Calculated properties

CoPt2Cu [P4/mmm] / SCAN (remark: doubtful: it includes the strain energy of another functional's geometry) / heat of formation -0.24 eV per atom
SnPb2CGe2 [I-4m2], [001], [110] shear strain component = +3.6% / MACE-MPA-0 (machine-learned potential) (remark: without LO-TO splitting) / ω_max(Γ) 349 cm-1
Er2BiO2 [I4/mmm], on the lattice of La2BiO2 / r²SCAN / computed bandgap energy 0.00 eV
InGa4P2As3 [R3m], -1.2% isotropic strain within the (0001) plane / PBEsol (remark: without LO-TO splitting) / ω_max(Γ) 371 cm-1
wolframite-type indium tantalate, (001) plane strained biaxially by +1%, remaining dimensions unchanged / HSE06 / computed smallest direct gap 5.437 eV / strain energy per atom 3.137 meV per atom / mean in-plane stress (negative in compression) 4.070 GPa
Ca4SeSF4 [Cmmm] / r²SCAN+SOC / computed bandgap energy 3.43 eV
CO2 [Pa-3], at 4 GPa / LDA / lowest Γ-point phonon frequency excluding acoustic modes (imaginary reported as negative) 111.3 cm-1
Pb2MgSSe2 [Imm2], +1.5% [100] uniaxial strain / LDA / atomic volume 24.2 Å³ per atom
B4 magnesium selenide, (10-10) plane strained biaxially by -4.5%, remaining dimensions unchanged / BLYP / strain energy per atom 36.27 meV per atom / mean in-plane stress (negative in compression) -4.954 GPa
KLa2NbO6 [C2/m] / PBEsol / lowest Γ-point phonon frequency excluding acoustic modes (imaginary reported as negative) 93.51 cm-1
Ta2W2Cu [I4/mmm] / PBEsol+SOC / electronic DOS in a window of about ±0.2 eV centered on the Fermi energy 0.646 states/eV per atom
manganese tetraboride [Pnnm] / rVV10 / net magnetization 0.11 μB per atom